At the SevenNet-l3i5+D3(BJ) (machine-learned potential) level, TiP2O6F2 (P-3m1) (+1.5% (0001) biaxial strain, out-of-plane dimension fixed) (remark: without LO-TO splitting) shows an ω_max(Γ) of 1100 1/cm.

At the PET-MAD-S 1.6 (machine-learned potential) level, PbSnZn2Te4 (C2/m) (remark: without LO-TO splitting) shows an ω_max(Γ) of 134 1/cm.

At the r²SCAN level, Sc3In3Al2N8 (P2/m) (-2% uniaxial strain along [010]) (remark: without LO-TO splitting) shows an ω_max(Γ) of 688 1/cm.

According to LDA, In2GaNAs2 (P3m1) (remark: without LO-TO splitting) has an ω_max(Γ) of 566 1/cm.

At the HSE level, D022 TaPd3 (I4/mmm) (+3.6% [100] uniaxial strain) (remark: without LO-TO splitting) shows an ω_max(Γ) of 212 1/cm.

According to MACE-MPA-0 (machine-learned potential), YNiZn4 (P-6m2) (remark: without LO-TO splitting) has an ω_max(Γ) of 258 1/cm.

According to r²SCAN, InPb (P4/mmm) (remark: without LO-TO splitting) has an ω_max(Γ) of 88 1/cm.

According to SevenNet-0 (machine-learned potential), Co4N (Pm-3m) ((111) biaxial strain, ε = -1.5%) (remark: without LO-TO splitting) has an ω_max(Γ) of 374 1/cm.

At the rVV10 level, Zr2SnS2Se4 (P3m1) (remark: without LO-TO splitting) shows an ω_max(Γ) of 304 1/cm.

According to MACE-MPA-0 (machine-learned potential), Mg2Si3GeO10 (P-1) (remark: without LO-TO splitting) has an ω_max(Γ) of 993 1/cm.

According to r2SCAN+D3(BJ), TiNBr (R-3m) (-1% uniaxial strain along [11-20]) (remark: without LO-TO splitting) has an ω_max(Γ) of 644 1/cm.

At the GGA-PBEsol level, Nb3Al5 (Fmm2) (remark: without LO-TO splitting) shows an ω_max(Γ) of 315 1/cm.